Crystal	Case	Method	Remark	Elastic constant C44 [GPa]	Elastic constant C55 [GPa]	Elastic constant C66 [GPa]
polar orthorhombic (Pca21) Hf0.5Zr0.5O2 with Ce on 3.12% of the cation sites	stress-free, one quasi-random Zr16Hf15CeO64 cell, single domain, axis 1 the long one and 3 along the polarization as counted from fluorite	r2SCAN+rVV10	not checked against measurements	92	92	130
orthorhombic Pca2_1 HfO2 with Y and Si on 6.25% and 3.12% of the cation sites and compensating V_O on 1.56% of the O sites	zero stress, single Hf29Y2SiO63 SQS, single domain, axis 1 ∥ long axis, axis 3 ∥ P (fluorite reference)	r2SCAN+rVV10	not checked against measurements	80	77	117
polar Pca2₁ phase of HfO2 with 6.25 cat.% Mg and 12.5 cat.% Ta	zero stress, single Hf26Ta4Mg2O64 SQS, single domain, axis 1 ∥ long axis, axis 3 ∥ P (fluorite reference)	DFT-r2SCAN	not checked against measurements	90	82	125
polar orthorhombic (Pca21) Hf0.5Zr0.5O2 with Sn on 12.5% of the cation sites	stress-free, one quasi-random Hf14Zr14Sn4O64 cell, single domain, axis 1 the long one and 3 along the polarization as counted from fluorite	DFT (LDA)	not checked against measurements	90	88	130
HfO2:Er (Pca2₁, 18.8% cation-site substitution, 4.69% of O sites vacant for charge balance)	zero stress, single Hf26Er6O61 SQS, single domain, axis 1 ∥ long axis, axis 3 ∥ P (fluorite reference)	DFT-PBEsol	not checked against measurements; the polar phase is strongly distorted	69	54	79
polar orthorhombic (Pca21) ZrO2 with Ti on 3.12% of the cation sites	zero stress, single Zr31TiO64 SQS, single domain, axis 1 ∥ long axis, axis 3 ∥ P (fluorite reference)	DFT-r2SCAN	not checked against measurements	84	76	117
polar Pca2₁ phase of HfO2 with 6.25 cat.% Y and 6.25 cat.% Ta	zero stress, single Hf28Y2Ta2O64 SQS, single domain, axis 1 ∥ long axis, axis 3 ∥ P (fluorite reference)	DFT-PBEsol	not checked against measurements	89	89	129
polar orthorhombic (Pca21) ZrO2 with N on 3.12% of the anion sites and H on 3.12% of the anion sites	0 GPa, relaxed Zr32O60N2H2 supercell, single domain, 1-axis on the long axis, 3-axis on the polarization vector as defined from cubic fluorite	DFT-HSE06	not checked against measurements	85	81	115
polar orthorhombic (Pca21) HfO2 with Y on 6.25% of the cation sites and compensating vacancies on 1.56% of the O sites	(111) film at +2% biaxial strain, one quasi-random Hf30Y2O63 cell, single domain, axis 1 the long one and 3 along the polarization as counted from fluorite	DFT-r2SCAN	not checked against measurements	81	49	99
polar orthorhombic (Pca21) ZrO2 with In on 12.5% of the cation sites and Ta on 12.5% of the cation sites	stress-free, one quasi-random Zr24In4Ta4O64 cell, single domain, axis 1 the long one and 3 along the polarization as counted from fluorite	DFT-r2SCAN	not checked against measurements	82	72	111
polar orthorhombic (Pca21) HfO2 with Sr on 3.12% of the cation sites and compensating vacancies on 1.56% of the O sites	stress-free, one quasi-random Hf31SrO63 cell, single domain, axis 1 the long one and 3 along the polarization as counted from fluorite	DFT-HSE06	not checked against measurements	94	83	122
Pca2₁ ZrO2 with 12.5% Gd on cation sites and 6.25% F on anion sites	zero stress, single Zr28Gd4O60F4 SQS, single domain, axis 1 ∥ long axis, axis 3 ∥ P (fluorite reference)	DFT-PBEsol	not checked against measurements	74	75	104
polar orthorhombic (Pca21) ZrO2 with Ca on 3.12% of the cation sites and Mo on 3.12% of the cation sites	stress-free, one quasi-random Zr30CaMoO64 cell, single domain, axis 1 the long one and 3 along the polarization as counted from fluorite	DFT-r2SCAN	not checked against measurements	81	72	112
ZrO2:Mg (Pca2₁, 3.12% cation-site substitution, 1.56% of O sites vacant for charge balance)	(111) film, +1% biaxial strain, Zr31MgO63 SQS cell, single domain, axis 1 = long axis, axis 3 ∥ P (fluorite reference)	DFT (LDA)	not checked against measurements	76	75	111
polar orthorhombic (Pca21) HfO2 with Ce on 6.25% of the cation sites	(111) film, +3% biaxial strain, Hf30Ce2O64 SQS cell, single domain, axis 1 = long axis, axis 3 ∥ P (fluorite reference)	r2SCAN+rVV10	not checked against measurements	81	47	98
HfO2:Sc (Pca2₁, 6.25% cation-site substitution, 1.56% of O sites vacant for charge balance)	(001) film, +2% biaxial strain, Hf30Sc2O63 SQS cell, single domain, axis 1 = long axis, axis 3 ∥ P (fluorite reference)	DFT-r2SCAN	not checked against measurements	84	62	100
Hf0.5Zr0.5O2:Ba (Pca2₁, 3.12% cation-site substitution, 1.56% of O sites vacant for charge balance)	(001) film, +2% biaxial strain, Zr16Hf15BaO63 SQS cell, single domain, axis 1 = long axis, axis 3 ∥ P (fluorite reference)	r2SCAN+rVV10	not checked against measurements	83	66	97
polar Pca2₁ phase of ZrO2 with 12.5 cat.% Sc and 12.5 cat.% Ta	zero stress, single Zr24Sc4Ta4O64 SQS, single domain, axis 1 ∥ long axis, axis 3 ∥ P (fluorite reference)	r2SCAN+rVV10	not checked against measurements	86	87	125
polar Pca2₁ phase of ZrO2 with 3.12 cat.% Gd and 3.12 cat.% Nb	zero stress, single Zr30GdNbO64 SQS, single domain, axis 1 ∥ long axis, axis 3 ∥ P (fluorite reference)	DFT (LDA)	not checked against measurements	85	92	128
Hf0.5Zr0.5O2:Ga (Pca2₁, 12.5% cation-site substitution, 3.12% of O sites vacant for charge balance)	(111) film, +2% biaxial strain, Hf14Zr14Ga4O62 SQS cell, single domain, axis 1 = long axis, axis 3 ∥ P (fluorite reference)	DFT-r2SCAN	not checked against measurements; the polar phase is strongly distorted	59	33	55
polar o-phase ZrO2 (Pca2_1) doped with Al on 6.25% of cation sites, with 1.56% of the O sites vacant for charge compensation and a further 3.12% vacant uncompensated	zero stress, single Zr30Al2O61 SQS, single domain, axis 1 ∥ long axis, axis 3 ∥ P (fluorite reference)	DFT-r2SCAN	not checked against measurements	71	58	94
ZrO2:La (Pca2₁, 6.25% cation-site substitution, 1.56% of O sites vacant for charge balance)	zero stress, single Zr30La2O63 SQS, single domain, axis 1 ∥ long axis, axis 3 ∥ P (fluorite reference)	DFT-HSE06	not checked against measurements	83	68	102
polar orthorhombic (Pca21) ZrO2 with S on 3.12% of the anion sites	stress-free, Zr32O62S2 cell, single domain, axis 1 the long one and 3 along the polarization as counted from fluorite	DFT (LDA)	not checked against measurements	75	94	127
ZrO2:Fe (Pca2₁, 6.25% cation-site substitution, 1.56% of O sites vacant for charge balance)	zero stress, single Zr30Fe2O63 SQS, single domain, axis 1 ∥ long axis, axis 3 ∥ P (fluorite reference)	DFT (LDA)	not checked against measurements	73	75	110